First-principles data

MnK₂H₆ [Fm-3m, cubic] by PBEsol (remark: doubtful) -> hole effective mass (harmonic mean over directions) 2.909 m₀
Sr$_{2}$CaBN$_{3}$ [P4/mmm, tetragonal] by r²SCAN+SOC (remark: doubtful) -> hole effective mass (harmonic mean over directions) 0.705 m₀